crystal	system	functional	remark	result
hydroxylated α-Al2O3(0001), with 15.3 bridging OH per nm²	reaction O-H* + AlMe3 → O-AlMe2* + CH4 (first ligand exchange), 1.37 nm² cell	ωB97M-V//r2SCAN+rVV10	not checked against measurements	adsorption energy before reaction (negative if bound) -1.71 eV; reaction energy (from the separated reactants to the separated products) -2.53 eV; reaction energy (from the separated reactants to the adsorbed products, before desorption) -2.77 eV; desorption energy of the gaseous product 0.24 eV
otherwise H-terminated Si(001)-(2×1) with a top layer of Ge	reaction B2H6(g) → BH3* + BH3(g) (dissociative adsorption) at the two atoms of one dimer (bare Ge and bare Ge), A = 2.36 nm² per surface cell	rev-vdW-DF2//r2SCAN+rVV10	not checked against measurements	adsorption energy before reaction (negative if bound) -0.33 eV; reaction energy (from the separated reactants to the separated products) 0.70 eV
(0001) surface of β-Si3N4 covered by 6.0 NH2 and 6.0 NH per nm²	reaction N-H* + ZnEt2 → N-ZnEt* + C2H6 (first ligand exchange), A = 1.50 nm² per surface cell	HSE06-D3(BJ)//r2SCAN+rVV10	not checked against measurements	adsorption energy before reaction (negative if bound) -0.77 eV; reaction energy (from the separated reactants to the separated products) -0.99 eV; reaction energy (from the separated reactants to the separated products, at the best site found) -1.36 eV; reaction energy (from the separated reactants to the adsorbed products, before desorption) -1.25 eV; desorption energy of the gaseous product 0.26 eV
amorphous SiO2 with 4.1 OH groups per square nanometer	reaction O-SiHMe2* + H2O → O-SiMe2(OH)* + H2 (co-reactant's ligand exchange; following O-H* + SiH2Me2 → O-SiHMe2* + H2; the grafted Si is bonded to one O of the surface), A = 1.45 nm² per surface cell	ωB97M-V//r2SCAN+rVV10	not checked against measurements; one patch of a glass that a learned potential made	adsorption energy before reaction (negative if bound) -0.50 eV; reaction energy (from the separated reactants to the separated products) -1.26 eV; reaction energy (from the separated reactants to the separated products, at the best site found) -1.34 eV; reaction energy (from the separated reactants to the adsorbed products, before desorption) -1.31 eV; desorption energy of the gaseous product 0.05 eV
monoclinic HfO2(001) ALD starting surface with 7.6 bridging hydroxyls (OH) per nm²	reaction O-H* + Ti(OiPr)4 → O-Ti(OiPr)3* + iPrOH (first ligand exchange), A = 1.06 nm² per surface cell	ωB97M-V//r2SCAN+rVV10	not checked against measurements	adsorption energy before reaction (negative if bound) -2.67 eV; reaction energy (from the separated reactants to the separated products) -2.21 eV; reaction energy (from the separated reactants to the separated products, at the best site found) -2.61 eV; reaction energy (from the separated reactants to the adsorbed products, before desorption) -2.91 eV; desorption energy of the gaseous product 0.71 eV
Si(100)-(2×1):H with one H on each dimer atom	etch step H2O2(g) → H2O (near the surface, with no covalent bond to it) + O (on its neighbour Si and a further Si), with the surface's Si-Si parted (the first reaction of H2O2 near the Ge-Si back bond of (*Si)2(*SiH)GeH; Ge in place of the reacting Si atom), surface area of 1.18 nm² per cell	r2SCAN+rVV10	not checked against measurements	adsorption energy before reaction (negative if bound) -0.29 eV; reaction energy (from the separated reactants to the product) -4.96 eV
otherwise clean InP(001)-2×4 with mixed dimers	reaction H2(g) + CH3* → H* + CH4(g) (exchange with a surface group; the molecule's H atom bonds to the surface group's C atom, and the rest of the molecule stays on the surface) at a surface In atom, a neighbouring P bears H, 2.77 nm² cell	rev-vdW-DF2//r2SCAN+rVV10	not checked against measurements	adsorption energy before reaction (negative if bound) -0.05 eV; reaction energy (from the separated reactants to the separated products) -0.41 eV; reaction energy (from the separated reactants to the adsorbed products, before desorption) -0.51 eV; desorption energy of the gaseous product 0.10 eV
fluorinated β-Ga2O3(010) with 11.6 F/nm²	ligand transfer F* + NbCl5 → Cl* + NbFCl4, which hands Cl to a top Ga atom (originally bonded to 3 F and 2 O), surface area of 1.37 nm² per cell	HSE06-D3(BJ)//r2SCAN+rVV10	not checked against measurements; the surface is metastable, as it has a lower form	adsorption energy before reaction (negative if bound) -1.97 eV; reaction energy (from the separated reactants to the adsorbed products, before desorption) -1.53 eV
amorphous Si2N2O surface bearing 1.7 NH2 groups, 3.4 OH groups and 3.4 NH groups per square nanometer	etch step (*N)(*O)2SiF + HF(g) → (*O)2SiF2 + *NH (HF breaking the Si-N back bond, with a neighbouring group of the surface as the proton's relay), at the Si that starts bonded to F at 1.59, O at 1.62, O at 1.62 and N at 1.70 Å, whose 1.70 Å bond breaks, 1.18 nm² cell	r2SCAN+rVV10	not checked against measurements; one patch of a glass that a learned potential made; one site of one small amorphous model; the surface is metastable, as it has a lower form	adsorption energy before reaction (negative if bound) -0.61 eV
amorphous InGaZnO4 with 6.9 OH groups per square nanometer	reaction O-Ti(OiPr)3* + H2O → O-Ti(OH)(OiPr)2* + iPrOH (co-reactant's ligand exchange; following O-H* + Ti(OiPr)4 → O-Ti(OiPr)3* + iPrOH; the grafted Ti is bonded to one O and one OH of the surface), A = 1.16 nm² per surface cell	r2SCAN+rVV10	not checked against measurements; one patch of a glass that a learned potential made	adsorption energy before reaction (negative if bound) -0.99 eV; reaction energy (from the separated reactants to the separated products) 0.13 eV; reaction energy (from the separated reactants to the separated products, at the best site found) 0.06 eV; reaction energy (from the separated reactants to the adsorbed products, before desorption) -0.46 eV; desorption energy of the gaseous product 0.59 eV
otherwise H-covered Ge(110)	reaction BH3(g) → BH2* + H* (dissociative adsorption) at two bonded surface atoms (bare Ge and bare Ge), 1.36 nm² cell	HSE06-D3(BJ)//r2SCAN+rVV10	not checked against measurements	adsorption energy before reaction (negative if bound) -1.19 eV; reaction energy (from the separated reactants to the product) -1.43 eV
stepped 4H-SiC(0001) surface with bilayer steps, H-terminated except at the reaction site	reaction C2H2(g) → C2H2* (addition to dangling bonds; one C atom bonds to the bare site) at a bare C atom at a step's edge, neighbouring C capped by H, 2.62 nm² simulation cell	RPBE//r2SCAN+rVV10	not checked against measurements	adsorption energy before reaction (negative if bound) 0.08 eV; reaction energy (from the separated reactants to the product) -0.26 eV
GaN (0001) surface, 2×2, Ga adatoms, otherwise adsorbate-free	reaction N2H4(g) → N2H3* + H* (dissociative adsorption; N2H3 goes to the Ga rest atom and H to the Ga adatom) at an adatom and the nearest rest atom (bare Ga and bare Ga), A = 1.05 nm² per surface cell	rev-vdW-DF2//r2SCAN+rVV10	not checked against measurements	adsorption energy before reaction (negative if bound) -1.64 eV; reaction energy (from the separated reactants to the product) -1.15 eV
bare tetragonal SrTiO3(001), SrO-ended	etch step CH3Cl(g) → CH3 (on 1 O and 1 Sr) + Cl (on 2 Sr) (CH3Cl breaking its C-Cl bond), 1.21 nm² cell	rev-vdW-DF2//r2SCAN+rVV10	not checked against measurements	adsorption energy before reaction (negative if bound) -0.40 eV; reaction energy (from the separated reactants to the product) -1.72 eV
hydroxylated wurtzite ZnO(0001), with 5.6 bridging OH per nm²	reaction O-H* + GaCl3 → O-GaCl2* + HCl (first ligand exchange), 1.08 nm² cell	r2SCAN+rVV10	not checked against measurements; the polar slab has an unscreened field	adsorption energy before reaction (negative if bound) -3.12 eV; reaction energy (from the separated reactants to the separated products) -1.43 eV; reaction energy (from the separated reactants to the adsorbed products, before desorption) -1.98 eV; desorption energy of the gaseous product 0.55 eV
amorphous HfF4	ligand transfer F* + Hacac → acac* + HF, which hands acac to a top Hf atom (originally bonded to 6 F), surface area of 1.39 nm² per cell	rev-vdW-DF2//r2SCAN+rVV10	not checked against measurements; one site of one small amorphous model	adsorption energy before reaction (negative if bound) -1.50 eV; reaction energy (from the separated reactants to the separated products) -0.62 eV; reaction energy (from the separated reactants to the adsorbed products, before desorption) -0.87 eV; desorption energy of the gaseous product 0.24 eV; reaction energy (from the separated reactants to the separated products, in the surface's lowest form found) -0.79 eV
Cl-covered Ge(001)-2×1	reaction SiH4(g) + Cl* → H* + SiH3Cl(g) (exchange with a surface group; the two bonds swap partners) at a surface Sn atom next to Ge, 2.56 nm² cell	ωB97M-V//r2SCAN+rVV10	not checked against measurements	adsorption energy before reaction (negative if bound) -0.25 eV; reaction energy (from the separated reactants to the separated products) -0.14 eV; reaction energy (from the separated reactants to the adsorbed products, before desorption) -0.38 eV; desorption energy of the gaseous product 0.24 eV
H-passivated Si0.25Ge0.75(001)-2×1, except at the reaction site	reaction SiHCl3(g) → SiHCl2* + Cl* (dissociative adsorption) at the two atoms of one dimer (bare Si and bare Si), A = 2.51 nm² per surface cell	HSE06-D3(BJ)//r2SCAN+rVV10	not checked against measurements; one random arrangement of the alloy	adsorption energy before reaction (negative if bound) -0.56 eV; reaction energy (from the separated reactants to the product) -2.59 eV